## theta-alumina, Si incorporated on the Al sublattice next to Si incorporated on the Al sublattice, charge -1, spin 1/2, on the Al site with 4 O at a mean 1.77 Å and the Al site with 6 O at a mean 1.93 Å, about Cs symmetry
r2SCAN on HSE06 geometries results
remark: this charge is never the stable one
total spin-up minus spin-down population of the Al atoms: 0.34 electrons
total spin-up minus spin-down population of the O atoms: 0.38 electrons
total spin-up minus spin-down population of the Si atoms: 0.28 electrons

## Si0.5Ge0.5(100), with OH on each dimer's Si and H on its Ge, on alternate sides of the row, gain peak (mostly the antisymmetric deformation of CH3 bonded to Si) in the infrared difference spectrum (after less before, reacting groups only, field normal to the surface, 20 cm-1 line width) of the step O-H* + SiMe3(NMe2) → O-SiMe3* + HNMe2, 1.2 nm² cell
r2SCAN+rVV10 results
remark: not checked against measurements; one random arrangement of the alloy; the product may have lower forms
IR intensity gain per cell, expressed as a single line of equal peak height: 8.9 km/mol

## wurtzite aluminum nitride, Ge incorporated on the Al sublattice next to a vacancy on the N sublattice, charge -2
r2SCAN results
q<sub>Bader</sub>(N) for one atom 3.1 Å from the defect center: -2.42 e
q<sub>Bader</sub>(Al) for one atom 3.2 Å from the defect center: 2.41 e
mean QTAIM charge q(Al) of 3 atoms 3.4 Å from the centre of the defect: 2.41 e
q<sub>Bader</sub>(Al) for one atom 3.6 Å from the defect center: 2.41 e

## InN (P63mc) with Si on 1.39% of the In sites (4.5×10²⁰ cm⁻³), periodic array of neutral dopants, at the undoped r2SCAN lattice, no spin-orbit coupling
LAK on r2SCAN geometries results
remark: not checked against measurements
doping-induced shift of the lowest sublevel of the split valence band edge: -0.290 eV
lowest-sublevel spectral weight of the split valence band edge E<sub>v</sub>: 9 %
doping-induced shift of the second-lowest VBM-derived level: 0.005 eV
spectral weight in the next-to-lowest level arising from valence band edge splitting: 87 %

## monolayer GaSe-type AlTe on a polar monolayer of α-In2Se3-type In2S3, 1×1 on 1×1 cells, the polar layer strained to fit, the polar layer's dipole towards GaSe-type AlTe, which lies on its fourfold side
rev-vdW-DF2 results
remark: not checked against measurements; sensitive to the choice of valence shells
E<sub>b</sub>: 16.67 meV Å⁻²
van der Waals gap (distance between facing atomic planes): 3.060 Å

## bare Mo(110) surface, band of the bend of SiH bonded to four Mo (the higher in wavenumber of 2 such; one mode per cell) at the reacting site after the step SiH2Cl* → SiH2* + Cl* (earlier: SiH2Cl2 dissociates at its bond to Cl), 1.1 nm² cell
PBEsol results
remark: not checked against measurements; the product may have lower forms
infrared band strength per cell for out-of-plane polarisation: 3.3 km/mol

## Pt at the Σ11 (113)[1-10] symmetric tilt grain boundary of fcc Cu, one solute atom per 0.85 nm²
RPBE results
remark: only its sign in r2SCAN was checked against measurements
solute-induced change in the work of separation per solute atom in the Rice-Wang model, lowest-energy site on either fracture surface (negative = embrittling): 0.09 eV

## step CH<sub>3</sub>CH<sub>2</sub>OH* → CH<sub>3</sub>CH<sub>2</sub>O* + H* on DMPD-precovered Ru(0001) (1.3 DMPD/nm²), 1.59 nm² cell, dmpd: 2,4-dimethylpentadienyl
RPBE//rev-vdW-DF2 results
remark: not checked against measurements
reaction energy for separately adsorbed reactants and products: -0.39 eV

## beta-gallium oxide (space group C2/m), Pb incorporated on the Ga sublattice, on the Ga site with 6 O neighbours at a mean 2.00 Å, net spin 0 μB at charge +1 and 1 μB at charge 0
HISS results
remark: one charge is never the lowest (negative U); the host also self-traps holes; from an extrapolated curve; such barriers missed their lab check, and real ones can be far lower
Marcus barrier height for hole trapping at the defect with charge 0: 1.41 eV

## Al on Ti's site in amorphous Ti42Si8N50, mean over sites
PBEsol on r2SCAN geometries results
remark: not checked against measurements; a learned potential made the glass; only 2 sites gave a value; sites were chosen for an easy hop of the host's atom
vacancy binding energy, E<sub>b</sub>, with a neighbouring Ti vacancy (positive if attractive): 0.19 eV

## Si3N4 on Si(001), Si vacancy (charge 0; 2.5 Å into the Si from the interface; nearest its centre are N at 1.5 Å, Si at 1.8 Å and Si at 2.1 Å) in a stack
PBEsol on HSE06 geometries results
remark: atoms' shifts narrowly missed their lab check; one small model of the interface; atoms move off their sites
initial-state Si 2p binding energy shift due to the defect, for a single atom 3.1 Å from the defect centre: -0.61 eV
initial-state Si 2p core-electron binding energy shift (ΔCEBE) induced by the defect on one atom lying 3.3 Å from its centre, the lower in value of 2 classes at that radius: 0.18 eV
defect-induced initial-state Si 2p binding-energy shift for one atom 3.3 Å from the defect center (higher-valued of 2 site types at that distance): 0.31 eV
initial-state Si 2p binding energy shift due to the defect, for a single atom 3.5 Å from the defect centre: 0.36 eV
initial-state N 1s binding energy shift due to the defect, for a single atom 3.7 Å from the defect centre: -0.03 eV
initial-state Si 2p binding energy shift due to the defect, for a single atom 3.8 Å from the defect centre: 0.00 eV

## wurtzite GaN (space group P63mc), Mn on Ga's site next to Sc on Ga's site, charge +1, spin 3/2, about Cs symmetry, nucleus: Ga with 4 N at 1.93 to 2.01 Å, 3.15 Å from the atom with the most spin, mean of 2 alike
HSE06 results
remark: the isotropic part lacks core polarization
⁶⁹Ga isotropic hyperfine coupling: 20.7 MHz
axial hyperfine coupling constant b of ⁶⁹Ga (with A∥ = a + 2b): 1.24 MHz

## a shorted capacitor of polar (Pca21) Hf0.5Zr0.5O2 (001) between TiC(110) electrodes, 8 cation planes thick, ordered alloy, rock-salt TiC strained to fit the film, single domain, polarization counted from cubic fluorite, at the interface that the polarization points toward
r2SCAN+rVV10 results
remark: not checked against measurements; an electrode reconstructed; an interface reacted; the film reconstructed here
density of atomic contacts across the interface between film-side Zr and electrode-side Ti: 13.9 per nm²
smallest interatomic separation between film-side Zr and electrode-side Ti: 3.00 Å
avg. contact length, film Zr to electrode Ti: 3.25 Å

## mono-H-terminated Si(100)-(2×1) (one H bonded to each dimer atom), etch step (*Si)SiCl3 + Cl(g) → *Si• + SiCl4(g) (Cl• breaking the last Si-Si back bond; once the site has reacted with 2 HCl), 1.18 nm² cell
rev-vdW-DF2//r2SCAN+rVV10 results
remark: r2SCAN+rVV10 missed its lab check on barriers; a barrierless path may exist; semilocal DFT tends to lower or remove radicals' barriers; the path was followed in a higher electronic state
energy barrier from the adsorbed state: 0.17 eV
E<sub>a</sub>,rev (from the adsorbed products): 2.26 eV

## a 6-atom Sb cluster on TiN(111), with a full layer of NH in the places of the next N, lowest form found, unreacted with the surface
PBEsol results
remark: the same calculation in r2SCAN+rVV10 missed its lab check; an idealized termination
splitting energy into 3-atom + 3-atom adsorbed clusters: 2.07 eV

## amorphous In-Ga-Zn oxide (In:Ga:Zn = 1:1:2), O atom (bonded to 2 In and 1 Ga; 3.96 Å from the defect) at interstitial H (charge -1; as a hydroxyl; nearest metals Ga at 2.3 Å, Zn at 2.5 Å, Ga at 2.5 Å, Ga at 2.8 Å and Zn at 3.0 Å)
r2SCAN results
remark: not checked against measurements; a learned potential made the glass; metals trap two of the electrons, and in HSE06 such forms are almost never as stable as charge +1; includes a lasting rearrangement of the glass; without the cell's charged background, about 0.2 eV higher per unit of positive charge; with the core hole its sign may differ
O 1s binding energy shift in the initial-state approximation, relative to the O mean in the pristine film: -0.33 eV
initial-state O 1s core-level binding energy shift relative to the same atom in the defect-free structure: -0.30 eV

## gaseous Os(OH)4, name: tetrahydroxoosmium
G0W0@ωB97X-D3(BJ)//ωB97X-D3(BJ) results
remark: not checked against measurements; a ground state's spin is unsure
binding energy of occupied level 1, counted from the highest, with levels of like energy grouped: 8.8 eV
binding energy of occupied level 2, counted from the highest, with levels of like energy grouped: 9.2 eV
binding energy of occupied level 3, counted from the highest, with levels of like energy grouped: 9.9 eV
binding energy of occupied level 4, counted from the highest, with levels of like energy grouped: 10.9 eV
binding energy of occupied level 5, counted from the highest, with levels of like energy grouped: 11.8 eV
binding energy of occupied level 6, counted from the highest, with levels of like energy grouped: 12.0 eV

## reaction HfCpCl3* + SiCl3* → HfCpCl2* + SiCl4* on Si-terminated HfSi(210) (axes b < c < a)
optB88-vdW//rev-vdW-DF2 results
remark: this method puts whole depositions too far uphill
reaction energy for separately adsorbed reactants and products: 1.92 eV

## hydroxylated wurtzite ZnO(0001), with 5.6 bridging OH per nm², surface Zn atom (bonded to 3 O, and to N of the adsorbate; 1.2 Å below the adsorbate-free surface's top heavy atom; one of 2 alike) beside the adsorbed product of the step O-H* + Hf(NMe2)4 → O-Hf(NMe2)3* + HNMe2, coverage 0.92 per nm²
HSE06 ΔSCF on r2SCAN+rVV10 geometries results
remark: its lab check passed, but had no case like this; the slab has an unscreened polarization field; the slab's own field lowers the top's lines by roughly 0.2 eV against the substrate's; its calibration, in a metal, may not carry over; the product may have lower forms
Zn 2p3/2 binding energy (referenced to the vacuum level of the adsorbate-free surface, calibrated to one measured line): 1024.17 eV

## defect-free freestanding 1H-MoS<sub>2</sub> monolayer with one H atom on it
r2SCAN+rVV10 results
remark: r2SCAN+rVV10 missed the one such barrier measured; the atom probably desorbs more easily than it passes
energy barrier for passing through the sheet from the landing site: 0.98 eV

## reaction Ru(CO)* → Ru* + CO* on Al-terminated RuAl(100) precovered with 16.7 O per nm², 1.07 nm² cell
rev-vdW-DF2 results
remark: this method missed its lab check on clean surfaces' barriers; the layer has a lower arrangement that the search missed; the surface itself rearranges; counts from the reactant's rearranged layer; the top may be too high, as its layer is in a higher form than the reactant's; only an estimate, as no saddle converged
E<sub>TS</sub>(covered) − E<sub>TS</sub>(clean), both relative to the gas phase: 0.68 eV

## zinc-blende AlAs (space group F-43m), vanadium (V, which isn't a vacancy) on Al's site, net spin 2 μB at charge 0 and 3 μB at charge -1
DD-r2SCAN results
remark: such values missed their lab check
PL FWHM (0 K, electron capture, initial charge 0): 0.15 eV
FWHM at 0 K of the luminescence from hole capture by a centre of charge -1: 0.16 eV

## monoclinic HfO2 (space group P21/c), Ca on Hf's site next to interstitial H, charge -1, atom: O with 3 Hf at 2.09 to 2.20 Å and 1 Ca at 2.29 Å, 2.3 Å from the defect
r2SCAN ΔSCF results
remark: such values missed their lab check
O 1s BE shift referenced to the same crystallographic site in the pristine host: -0.65 eV
O 1s core-level shift with respect to the site-averaged pristine bulk value: -0.41 eV
initial-state O 1s binding-energy shift with respect to the corresponding site in the pristine crystal: -0.67 eV
final-state contribution to the O 1s core-level shift relative to the same site in the perfect crystal: 0.02 eV

## amorphous In-Ga-O with In:Ga = 2:1, O atom (bonded to 1 In and 2 Ga; 2.70 Å from the defect) at an O vacancy holding one H (charge +1; as H on metal; the missing O was bonded to 4 In; nearest metals In at 2.2 Å, In at 2.2 Å, In at 2.4 Å, In at 2.6 Å and In at 3.6 Å)
HSE06 on r2SCAN geometries results
remark: such values missed their lab check; a learned potential made the glass
C_Q (e²qQ/h) of ¹⁷O: 5.69 MHz

## the aqueous cleavage of the Si-O bond of SiF3-OSi(OH)3 (a cluster model of SiO2) by water, 4 further explicit waters, in pure water, associative path
ωB97M-V/C-PCM//B3LYP-D4 results
remark: this method missed its lab check; the vibrations don't confirm a saddle
first transition-state free energy referenced to the reactants at infinite separation (silicon–oxygen bond formation, 25 °C): 27.7 kJ mol⁻¹

## monoclinic ZrO2 (space group P21/c), Zn on Zr's site, net spin 2 μB at charge +2 and 1 μB at charge +1
HSE06 results
remark: the same atoms are lower as another defect; one charge is never the lowest (negative U)
mass-weighted displacement ΔQ between charge states +2 and +1: 3.45 amu^½ Å
ΔR<sub>max</sub> between charge states +2 and +1: 0.33 Å

## β-Si<sub>3</sub>N<sub>4</sub>(0001) with surface group densities of 6.0 nm⁻² for NH<sub>2</sub> and 6.0 nm⁻² for NH, etch step (*N)2(*NH)Si(OCH3) + HCl(g) → (*N)2(*NH)SiCl + CH3OH(g) (HCl replacing OCH3), 1.50 nm² cell
r2SCAN+rVV10 results
slab valence band maximum (VBM) including surface states, relative to vacuum, before reaction: -4.30 eV
slab LUMO energy vs. vacuum before the reaction step: -0.53 eV
highest occupied orbital energy ε<sub>HOMO</sub> of the slab relative to E<sub>vac</sub> (post-step, any volatile product removed): -4.51 eV
position of the slab's lowest empty electronic level after the step and loss of any gaseous product (vacuum level set to zero): -0.60 eV

## Re_6 cluster supported on a MoS<sub>2</sub> monolayer, lowest form found, unreacted with the surface
HSE06+D3(BJ)//r2SCAN+rVV10 results
remark: the same calculation in r2SCAN+rVV10 missed its lab check
average binding energy per atom of the supported cluster, free-atom reference (positive = bound): 4.40 eV

## gaseous Zr(NMe2), name: (dimethylamido)zirconium
G0W0@ωB97X-D3(BJ)//ωB97X-D3(BJ) results
remark: not checked against measurements; a ground state's spin is unsure
binding energy of occupied level 13, counted from the highest, with levels of like energy grouped: 27.5 eV
binding energy of occupied level 14, counted from the highest, with levels of like energy grouped: 36.2 eV
binding energy of occupied level 15, counted from the highest, with levels of like energy grouped: 37.2 eV

## hafnium silicate (space group I4<sub>1</sub>/amd), P incorporated on the Si sublattice next to Ti incorporated on the Hf sublattice, charge 0, spin 1/2, about C2v symmetry, nucleus: Ti with 8 O at 2.08 to 2.63 Å, part of the defect and with the most spin
r2SCAN on HSE06 geometries results
remark: not checked against measurements
⁴⁷Ti quadrupolar coupling constant: -43.0 MHz

## amorphous Al<sub>3</sub>O<sub>3</sub>N with one added Ni atom, charge +3, Fermi level at mid-gap, mean over cells' lowest sites
PBEsol on r2SCAN geometries results
remark: not checked against measurements; a learned potential made the glass; the glass settled further in some cells
solution energy with respect to elemental bulk Ni: 4.31 eV
solution energy (atomic Ni reference): -1.15 eV

## gaseous AlMe2(nPr), name: dimethyl(propyl)aluminium
binary-encounter-Bethe (BEB) theory on G0W0 levels//ωB97X-D3(BJ) results
remark: not checked against measurements
electron-impact ionisation rate coefficient for Maxwellian electrons at kT = 2 eV: 4.6e-16 m³/s
electron-impact ionisation rate coefficient for Maxwellian electrons at kT = 3 eV: 3.9e-15 m³/s
electron-impact ionisation rate coefficient for Maxwellian electrons at kT = 5 eV: 2.6e-14 m³/s
electron-impact ionisation rate coefficient for Maxwellian electrons at kT = 10 eV: 1.4e-13 m³/s